LDA predicts that a sheet of InS (+1.6% uniaxial strain in its plane, at right angles to a shortest lattice vector) (remark: doubtful) has a hole mass (harmonic mean over directions) of 3.765 m_e.
PBEsol predicts that SnTiSr$_{2}$O$_{6}$ (P4/mmm) (remark: doubtful) has a hole mass (harmonic mean over directions) of 1.065 m_e.
PBE gives Ti$_{3}$HfO$_{8}$ (C2/m) a hole mass (harmonic mean over directions) of 2.502 m_e.
PBE+D3(BJ) gives Cd2ZnCl6 (C2/m) (+0.8% biaxial strain in the (010) plane) (remark: doubtful) a hole mass (harmonic mean over directions) of 2.001 m_e.
rev-vdW-DF2 gives Ge4S2SeTe (Cm) a hole mass (harmonic mean over directions) of 0.493 m_e and an energy relative to the Pm order with 22% unlike pairs of -0.161 meV/atom.
LDA gives 2H-SiC (P6$_{3}$mc) a hole mass (harmonic mean over directions) of 0.746 m_e. In the lab, SiC (4H, P63mc) shows a hole mass of 1 m_e (300 K).
RPBE gives PbSi$_{3}$C$_{4}$ (Pmm2) a hole mass (harmonic mean over directions) of 0.693 m_e.
PBE gives ZrSn3S8 (R-3m) a hole mass (harmonic mean over directions) of 0.986 m_e, a shear modulus (Hill average) of 22.56 GPa, a Young's modulus (Hill average) of 56.10 GPa, an elastic constant C11 of 71.41 GPa and an elastic constant C12 of 21.01 GPa.
PBE predicts that HfSi$_{2}$O$_{6}$ (C2/c) (remark: doubtful) has a hole mass (harmonic mean over directions) of 2.721 m_e.
GLLB-SC gives Sn$_{3}$HfS$_{2}$Se$_{6}$ (P3m1) (+1.6% biaxial strain parallel to (0001)) a hole mass (harmonic mean over directions) of 0.603 m_e.
RPBE gives SrPbZr2O6 (I-42m) (remark: doubtful) a hole mass (harmonic mean over directions) of 1.859 m_e.
PBE gives AlIn$_{2}$P$_{2}$Sb (Imm2) a hole mass (harmonic mean over directions) of 0.112 m_e.
PBEsol gives Al$_{2}$InN$_{3}$ (P6$_{3}$mc) a hole mass (harmonic mean over directions) of 0.725 m_e.
PBEsol+D3 predicts that Al$_{2}$GaN$_{2}$P (P2$_{1}$) (+1% uniaxial deformation along [100]) (remark: doubtful) has a hole mass (harmonic mean over directions) of 0.465 m_e.
PBEsol gives B$_{4}$P$_{3}$N (P-43m) a hole mass (harmonic mean over directions) of 0.270 m_e.
r2SCAN gives H$_{2}$ZrTeO$_{6}$ (R-3) (at 4 GPa) (remark: doubtful) a hole mass (harmonic mean over directions) of 1.104 m_e.
r2SCAN gives Ca3Mn2O7 (Cmc21) (+3% uniaxial strain along [001], other dimensions held) (remark: doubtful) a hole mass (harmonic mean over directions) of 3.603 m_e.
PBEsol gives Al$_{3}$PAs$_{2}$ (P6$_{3}$mc) a hole mass (harmonic mean over directions) of 0.316 m_e.
r2SCAN predicts that HfZr3O8 (C222) (+2.25% biaxial strain in the (001) plane, other dimensions held) (remark: doubtful) has a hole mass (harmonic mean over directions) of 1.290 m_e.
LDA predicts that rock-salt AgCl (Fm-3m) (+0.5% biaxial strain in the (001) plane) has a hole mass (harmonic mean over directions) of 0.592 m_e, an energy relative to the unstrained cell of 0.227 meV/atom and a mean in-plane stress, positive in tension of 0.416 GPa.
PBEsol predicts that V$_{2}$NbTaO$_{10}$ (P4) (remark: doubtful) has a hole mass (harmonic mean over directions) of 1.683 m_e.
PBEsol predicts that GeCdZn$_{2}$O$_{4}$ (Pm) (remark: doubtful) has a hole mass (harmonic mean over directions) of 1.444 m_e.
PBE gives AlAs (+1.2% uniaxial deformation along [001]) a hole mass (harmonic mean over directions) of 0.238 m_e, an energy relative to the unstrained cell of 0.760 meV/atom and a uniaxial stress, positive in tension of 0.891 GPa.
PBEsol gives Ti$_{2}$SrBaO$_{6}$ (P4/mmm) (-0.75% biaxial strain parallel to (100)) (remark: doubtful) a hole mass (harmonic mean over directions) of 1.143 m_e.